Computed values

When trigonal CoIrRu₄ in P3m1 (under uniaxial strain of -2.4% in the [11-20] direction) is calculated with PET-OMat-S (machine-learned potential), the total energy per atom referenced to zero strain is 11.04 meV atom⁻¹ and the stress along the uniaxial loading direction (positive for tension) is -11.38 GPa.
When cubic Fe₄PdPt in F-43m (uniaxial strain ∥ [001]: +2%, transverse dimensions constant) is calculated with MACE-MPA-0 (machine-learned potential), the total energy per atom referenced to zero strain is 4.020 meV atom⁻¹ and the stress along the uniaxial loading direction (positive for tension) is 4.795 GPa.
When orthorhombic PbSeSnTe in Pmm2 (under uniaxial strain of -1% in the [100] direction) is calculated with DFT (r2SCAN), the total energy per atom referenced to zero strain is 0.456 meV atom⁻¹ and the stress along the uniaxial loading direction (positive for tension) is -0.471 GPa.
We ran MACE-MPA-0+D3(BJ) (machine-learned potential) on cubic potassium hexabromotellurate(IV) (under uniaxial strain of -3% in the [001] direction) and found that its total energy per atom referenced to zero strain is 1.178 meV atom⁻¹ and its stress along the uniaxial loading direction (positive for tension) is -0.357 GPa.
We ran DFT-PBEsol on palmierite-type strontium orthovanadate (biaxially strained by +3% in the (0001) plane) and found that its total energy per atom referenced to zero strain is 8.789 meV atom⁻¹ and its half-trace of the in-plane stress tensor (compression negative) is 3.451 GPa.
When β-cristobalite silicon(IV) oxide in I-42d (biaxially strained by -2.4% in the (100) plane) is calculated with DFT (r2SCAN), the total energy per atom referenced to zero strain is 6.545 meV atom⁻¹ and the half-trace of the in-plane stress tensor (compression negative) is -2.536 GPa.
When BaCaN4 in C2 (+3% shear strain between [001] and [010]) is calculated with PET-MAD-S 1.6 (machine-learned potential), the total energy per atom referenced to zero strain is 1.566 meV atom⁻¹ and the shear stress is 1.041 GPa.
We ran DFT-PBEsol on tetragonal As₂BaGe₂ in P4₂mc (shear strain of +1.5% between the [001] and [100] directions) and found that its total energy per atom referenced to zero strain is 0.569 meV atom⁻¹ and its shear stress is 0.465 GPa.
We ran DFT (r2SCAN) on monoclinic Cd₅HgS₃Te₃ in Cm (+1.6% biaxial strain parallel to (001), zero out-of-plane strain) (remark: doubtful: two programs disagree under PBEsol) and found that its total energy per atom referenced to zero strain is 4.355 meV atom⁻¹.
We ran rigid-ion Morse (force field) on SnO2 in Fd-3m (-3.6% uniaxial strain along [110]) and found that its total energy per atom referenced to zero strain is 10.08 meV atom⁻¹ and its stress along the uniaxial loading direction (positive for tension) is -6.013 GPa.
We ran HSE06+D3 on triclinic C₄H₈N₂O₂Se in P-1 (under uniaxial strain of +3% in the [010] direction) (remark: doubtful: the differences between the cells may be largely numerical noise or rounding) and found that its total energy per atom referenced to zero strain is 0.020 meV atom⁻¹.
When trigonal O₈SrTiV₂ in P-3m1 (biaxially strained by +2.4% in the (11-20) plane) is calculated with PET-OMat-S (machine-learned potential), the total energy per atom referenced to zero strain is 5.945 meV atom⁻¹ and the half-trace of the in-plane stress tensor (compression negative) is 2.582 GPa.